Computed values

When erbium manganese boride (ErMn2B6) in Immm, no. 71 is calculated with r2SCAN+DMFT at 600 K with a fixed double counting (remark: 4f levels left out), the light transmittance τ_v (metal film, thickness 10 nm, DMFT) is 30 %, the band gap in the paramagnetic state (DMFT optics) is 0.0 eV, the ratio of DMFT to DFT optical spectral weight up to 0.5 eV is 90 %, the α(5000 nm) from DMFT is 27.1 per μm, the reflectivity at 5000 nm (DMFT) is 84 % and the solar absorptance α_s of a planar surface (DMFT) is 44.3 %. When lutetium tungsten oxide (LuWO4) in P2/c, no. 13 is calculated with HSE06, the maximum on-site magnetic moment is 0.37 μB, the magnetization is 0.00 T and the FM stabilisation energy against the most favourable competing order is -7 meV per magnetic atom. When lutetium zirconium oxide (Lu2ZrO5) in Cmcm, no. 63 is calculated with Boltzmann equation in r2SCAN, the r2SCAN BTE coherent share of κ_lat at 300 K is 2.35 %, the r2SCAN Boltzmann-transport lattice thermal conductivity anisotropy (highest/lowest direction) at 300 K is 1.59, the κ_lat along the lowest-conductivity axis (T = 300 K, BTE, r²SCAN) is 8.73 W m⁻¹ K⁻¹, the mean fractional phonon linewidth at T = 300 K from r²SCAN Boltzmann transport calculations is 1.67 %, the BTE-calculated mean phonon thermal conductivity κ_ph at 300 K using the r²SCAN functional is 11.81 W m⁻¹ K⁻¹ and the direction-averaged κ_L (r2SCAN, 300 K, 20 nm grains) is 3.74 W m⁻¹ K⁻¹. In experiments on HfN (Fm-3m), the shear modulus is 202 GPa (cubic) and the Young's modulus is 530 GPa (fcc). We ran PBEsol on delta-hafnium mononitride and found that its modulus of rigidity (G) is 167 GPa and its Young's modulus is 419 GPa. We ran Boltzmann equation in r2SCAN+rVV10 on gallium tin telluride (Ga2SnTe) in I-42d, no. 122 and found that its r2SCAN BTE coherent share of κ_lat at 300 K is 1.65 %, its r2SCAN Boltzmann-transport lattice thermal conductivity anisotropy (highest/lowest direction) at 300 K is 1.15, its κ_lat along the lowest-conductivity axis (T = 300 K, BTE, r²SCAN) is 8.45 W m⁻¹ K⁻¹, its mean fractional phonon linewidth at T = 300 K from r²SCAN Boltzmann transport calculations is 1.20 % and its BTE-calculated mean phonon thermal conductivity κ_ph at 300 K using the r²SCAN functional is 9.31 W m⁻¹ K⁻¹. When Sc4GeS3 in I4/mmm, no. 139 is calculated with r2SCAN, the r2SCAN λ⟨ω²⟩ with spin-orbit correction where applied is 216 meV², the Allen-Dynes logarithmic average frequency ω_ln (r2SCAN, any SOC correction included) is 23.2 meV and the thermodynamic critical magnetic field at 0 K is 0 mT. When antiperovskite manganese nickel nitride (110) in Pm-3m, no. 221 is calculated with r2SCAN, the surface energy σ is 1.7 J/m². We ran r2SCAN, Reuss's bound at 300 K on SrRh5P2 in Immm and found that its r2SCAN Reuss-averaged bulk modulus at 300 K is 153.1 GPa. We ran HSE06 on Ag2SnTe2Se in Cmc2_1, no. 36 and found that its calculated smallest valence-to-conduction band separation at the same k-point is 0.52 eV. We ran r2SCAN on vanadium boride (V2B) in I4/m, no. 87 and found that its atomic volume is 10 Å³/atom. We ran r2SCAN+D4 on Sb4Te2S in R-3m, no. 166 and found that its net magnetic moment μ is 0.0 μ_B/atom. When MoAs14O24 in P1, no. 1 is calculated with a calculation of effective masses (r2SCAN on HSE06's structure, without spin-orbit coupling), the smallest energy separation to the next band among states near the valence band maximum is 0.00 eV, the effective hole mass m_h* along the direction of smallest mass is 26.84 m_0, the magnitude of the exchange splitting of the valence band edge is 0.00 eV and the VB1–VB2 splitting at the VBM is 0.05 eV. When double perovskite barium holmium niobate is calculated with r2SCAN, the atomic volume is 15 Å³/atom. When the (021) surface of Ni3Sn in Pmmn (no spin) is calculated with r2SCAN, the electron work function is 4.7 eV. We ran r2SCAN on CaPtTeO6 in P312, no. 149 and found that its κ_L along the highest-κ direction at 300 K (r2SCAN, BTE) is 18.90 W m⁻¹ K⁻¹. We ran r2SCAN on SiSe in P21/c and found that its modulus of rigidity (G) is 15 GPa and its Young's modulus is 35 GPa.